compound  space group  system  theory  result
GeSi3  P-4m2  Br on Ge's site, an ordered alloy  DD-RSH-CAM  closest bromine–silicon distance, charge state 0 2.54 Å; Br dopant offset from the lattice site at q = 0 0.47 Å
β-Si3N4  P63/m  Br on N's site, on the 2c site with 3 Si neighbours at a mean 1.73 Å  DFT-HSE06  closest bromine–silicon distance, charge state +2 2.30 Å; Br dopant offset from the lattice site at q = +2 0.01 Å; closest bromine–silicon distance, charge state +1 2.23 Å; Br dopant offset from the lattice site at q = +1 0.18 Å; closest bromine–silicon distance, charge state 0 2.22 Å; Br dopant offset from the lattice site at q = 0 0.23 Å